Calculated properties

Bᵢ⁰ in AlB2-type ZrB₂ (cell size N_atoms = 24) was studied in DFT-r2SCAN, where its density of states within about 0.4 eV of the Fermi energy equals 0.149 states/eV per atom.
Ga_{P}⁰ in zinc-blende GaP (cell size N_atoms = 32) was studied in DFT-PBE, where its mean radial shift ⟨Δr⟩ of the defect's first neighbours (negative if inward) equals 0.070 Å and its maximum host-atom displacement equals 0.070 Å.
Within DFT-PBEsol, CsCl-type CoFe is found to have a total magnetic moment per atom of 2.24 Bohr magnetons per atom. As measured, it has a saturation moment per atom of 2.5 μB (ordered CsCl type, 298 K, atomically ordered, approximate value).
Within DFT-PBE, CoCu₂ [#164] is found to have a total magnetic moment per atom of 0.52 Bohr magnetons per atom.
Within PET-OMAD-S (machine-learned potential), a neutral Ag-on-Al antisite in AgAlTe2 [R-3m] (52-atom cell, from the pure elements) is found to have a ΔE_f of 0.84 eV.
A sheet of TaMoAs₂I₂ [#8] (layer number N = 1) was studied in rev-vdW-DF2 (remark: doubtful), where its WF equals 3.10 eV.
A (0001) film of LaAl₃ (thickness ≈ 9 Å) was studied in DFT (LDA), where its calculated VBM–CBM gap equals 0.00 eV.
an Al₅AsSb₄(112̄0) slab [#160] (thickness t = 8.6 Å) was studied in DFT-PBE, where its electron affinity χ equals 4.21 eV.
Within SevenNet-l3i5 (machine-learned potential), V_{O}⁰ (next to 1 Sc, 1 Ta and 1 Y) in YScTa₂O₈ [#3] (24-atom supercell, elemental reference states) is found to have a ΔE_f of 6.85 eV.
a NiAgIn₄(100) slab [#97] (thickness t = 10.0 Å) was studied in MACE-MPA-0 (machine-learned potential), where its surface energy σ equals 0.47 J/m2.
Within DFT-r2SCAN, VMo2NbO8 [Pmmm] (remark: doubtful) is found to have an enthalpy of formation of -2.35 eV/atom.
TaWO4 [Cmmm] was studied in DFT (LDA) (remark: doubtful: it includes the strain energy of another functional's geometry), where its enthalpy of formation equals -2.63 eV/atom.
The (10-10) surface of BaMg2 [P63/mmc] (11.4 Å film) was studied in DFT-PBEsol, where its surface energy σ equals 0.52 J/m2.
Within DFT-PBEsol, Mg_{Ag} in AgLi₅AlSn [#160] (on 1 of 4 sublattice sites) is found to have a density of states within about 0.4 eV of the Fermi energy of 0.324 states/eV per atom.
Al substituting for Sn in SnS2 [Fd-3m] (12.5% Al) was studied in DFT-PBE (remark: doubtful: the moment doesn't fit the electron count, so bands are partly filled on this k-mesh), where its total magnetic moment per cell equals 0.552 μB and its maximum spin magnetic moment on a single atom equals 0.039 μB.
V_{Te}⁰ (site 2 of 3) in SnGe₃Te₄ [#8] (24-atom supercell, elemental reference states) was studied in PET-MAD-S 1.6 (machine-learned potential), where its ΔE_f equals 1.65 eV.